Calculated properties

Q: What does EAM (force field) give for CoCuAl (Pm, monoclinic) (at 7.5 GPa)?
A: The volume is 12.5 Å³/atom.

Q: What does r2SCAN give for zinc-blende SiGe (F-43m, cubic)?
A: The volume is 21.4 Å³/atom.

Task: estimate the MACE-MPA-0 (machine-learned potential) result for Mn6GaSn (P-6m2, hexagonal) (-1.6% uniaxial strain along [0001]).
Answer: volume 13.1 Å³/atom

Q: What does PBEsol give for HfTi3O8 (P2/c, monoclinic) (P2/c order with 25% unlike pairs)?
A: The volume is 12.0 Å³/atom.